{"formula": "tetragonal NbFr2SeBr5", "sg": "I4mm, #107", "case": "neutral He in an interstitial position (He_i), 36-atom cell, from the pure elements", "xc": "r2SCAN+SOC", "remark": "doubtful: it includes the strain energy of another functional's geometry", "formation energy [eV]": 0.1}
{"formula": "monoclinic Zr3Se4Te2", "sg": "C2/m, #12", "case": "sheet, 1 layer", "xc": "MS1", "computed direct gap Eg,dir [eV]": 0.382}
{"formula": "rhombohedral Nb2Ti2C3N", "sg": "R-3m, #166", "case": "(11-20)-oriented surface, 4.6 Å film", "xc": "r2SCAN meta-GGA", "density of states within about 0.2 eV of the Fermi energy [states/eV per atom]": 0.467}
{"formula": "hexagonal tungsten(IV) selenide", "sg": "P-6m2, #187", "case": "neutral W vacancy (V_W) (site 2 of 3), 36-atom cell", "xc": "rVV10", "remark": "doubtful", "total magnetic moment per cell [Bohr magnetons]": 0.106, "largest local magnetic moment (spin contribution) [Bohr magnetons]": 0.013}
{"formula": "Ba3GaO5", "sg": "I4/mcm", "xc": "OFR2", "density of states within about 0.4 eV of the Fermi energy [states/eV per atom]": 1.056}
{"formula": "orthorhombic Hf2LaNaO6", "sg": "Imm2, #44", "case": "Nb at the Hf position (Nb_Hf), 1 in 8", "xc": "r2SCAN meta-GGA", "total magnetic moment per cell [Bohr magnetons]": 1, "largest local magnetic moment (spin contribution) [Bohr magnetons]": 0.465}
{"formula": "Ag2AlBS4", "sg": "C2", "xc": "DFT (PBEsol)", "remark": "doubtful: it relaxed to a cell whose proportions differ from the given one's by over 8%", "atomic volume [A^3/atom]": 18}
{"formula": "V2MnRu3", "sg": "P4/mmm", "xc": "DFT (PBEsol)", "remark": "not the ground state; without LO-TO splitting", "ω_max(Γ) [cm-1]": 272}
{"formula": "Zr5Ge3N", "sg": "P63/mcm", "xc": "HSE06 hybrid DFT", "formation energy per atom [eV per atom]": -1.2}
{"formula": "2H-tungsten(IV) sulfide", "sg": "P63/mmc, #194", "xc": "rev-vdW-DF2", "remark": "doubtful", "electron band mass [m₀]": 0.52}
{"formula": "orthorhombic Al2CoHf", "sg": "Cmcm, #63", "case": "(001)-oriented surface, 16.5 Å film", "xc": "DFT (PBEsol)", "electron work function [eV]": 4.0}
{"formula": "monoclinic SnK2SeTe", "sg": "P21/m, #11", "case": "Bi at the Te position (Bi_Te), 25% Bi", "xc": "PBEsol+D3", "remark": "doubtful: the moment doesn't fit the electron count, so bands are partly filled on this k-mesh", "total magnetic moment per cell [Bohr magnetons]": 0.512, "largest local magnetic moment (spin contribution) [Bohr magnetons]": 0.115}
{"formula": "Sr5Pb3F", "sg": "Fmmm", "case": "neutral Pb vacancy (9-fold site), 36-atom cell, from the pure elements", "xc": "DFT-LDA", "remark": "doubtful: it includes the strain energy of another functional's geometry", "formation energy [eV]": 1.4}
{"formula": "monoclinic Cd4SSe3", "sg": "Pm, #6", "xc": "r2SCAN meta-GGA", "cell parameter a [Å]": 7.437, "cell parameter along the b axis [Å]": 4.296, "unit-cell parameter c [Å]": 14.00}
{"formula": "cubic In2Y6C", "sg": "Fm-3m, #225", "case": "(111)-oriented surface, 11.2 Å film", "xc": "optB88-vdW", "remark": "doubtful: it includes the strain energy of another functional's geometry", "surface energy γ [J/m2]": 1.1}
{"formula": "tetragonal Pd3Mn2", "sg": "I4/mmm, #139", "case": "(001)-oriented surface, 15.5 Å film", "xc": "DFT (PBEsol)", "remark": "not the ground state", "surface energy γ [J/m2]": 1.6}